DFT results

According to rVV10, CuSnSb (space group P3m1) has a cell volume per atom of 25 Å³ per atom.

According to MACE-MPA-0 (machine-learned potential), PbCdO3 (space group R-3) has a ΔEf of -1.1 eV atom⁻¹.

According to r2SCAN+rVV10, a copper-for-calcium substitution (Cu_Ca) in cubic inverse perovskite Ca3GeO (1 in 21) (remark: doubtful: it includes the strain energy of another functional's geometry) has an energy of substitution of 3.1 eV.

At the PET-OMAD-S (machine-learned potential) level, NaRbSe (space group P4/nmm) shows a lowest zone-center optical phonon frequency (negative if imaginary) of 59.98 cm-1.

At the r2SCAN+rVV10 level, the (100) surface of Ir4FeRu4 (space group I4/mmm) (8.0 Å film) shows a DOS near EF (about ±0.2 eV) of 1.090 states/eV per atom, a spin polarization near the Fermi level of -7.85 % and a largest local magnetic moment (spin contribution) of 3.200 μ_B.

At the HSE06 level, an yttrium-for-strontium substitution (Y_Sr) in GaSrSi (space group I41md) (1 in 10) shows a DOS near EF (about ±0.4 eV) of 0.289 states/eV per atom.

At the mBEEF level, PtNbHfS6 (space group P3m1) shows a DOS near EF (about ±0.4 eV) of 0.231 states/eV per atom.

According to mBEEF, Bi4AuPd2 (space group R-3m) has a DOS near EF (about ±0.2 eV) of 0.407 states/eV per atom.